Simulation summary

compound & space group & case & functional & computed band gap [eV] \\
\hline
Br1 I3 Sn1 & No. 4 & P = 1 GPa & CAM-B3LYP & 4.8 \\
As1 K1 Te2 & No. 160 & - & GW (G₀W₀@r2SCAN) & 1.3 \\
Mg2 S2 Se1 Te2 Zn3 & No. 8 & - & HSE & 2.3 \\
Ag1 Cl5 F1 Sn1 Tl1 & No. 1 & - & optB88-vdW & 1.9 \\
Mg1 Pt2 Sr1 Zn1 & No. 119 & - & r2SCAN+SOC & 0.0 \\
Co2 La1 Si2 & No. 139 & cell parameters taken from LaOs2Si2 & r2SCAN+rVV10 & 0.0 \\
CaHgIn2F10 & P-1 & - & GGA-PBEsol & 2.6 \\
Ga6 In2 S1 Se7 & No. 156 & under biaxial strain of +0.5% in the (0001) plane & HSE06+D3(BJ) & 1.4 \\